DFT results

CO adsorbed on β-Si3N4(0001) with 6.0 F and 6.0 NH per nm² (coverage 0.67 per nm², intact) was studied in r2SCAN+rVV10, where its surface deformation energy equals 0.01 eV, its adsorbate preparation energy equals 0.00 eV, its adsorbate-surface interaction energy E_int at the adsorbed geometry equals -0.19 eV, its nonlocal dispersion contribution to the adsorption energy equals -0.10 eV, its change in zero-point vibrational energy on adsorption equals 0.02 eV and its highest harmonic vibrational frequency of the adsorbate equals 2209 cm-1. Within GGA-PBEsol, wurtzite GaN with Gd on 16.7% of the cation sites (stress-free, one quasi-random Ga40Gd8N48 cell) (remark: not checked against measurements) is found to have an electromechanical coupling factor kt² of 4.3 %. the gas-phase reaction CH3NC(CH3)NCH2 → CH3C(N)NCH2 + CH3 was studied in rev-vdW-DF2//PBE0-D3(BJ) (remark: not checked against measurements), where its enthalpy change for the reaction at 298 K equals 317.9 kJ/mol. Within r2SCAN with semicore states, an O atom (bonded to 3 In and 1 Ga at 1.86 to 2.39 Å) in a-InGaZnO (In:Ga:Zn = 5:1:3) (no defects, quench #2) (remark: such values missed their lab check; a learned potential made the glass; the sign means little, as η is near 1) is found to have a C_Q (e²qQ/h) of ¹⁷O of -1.76 MHz.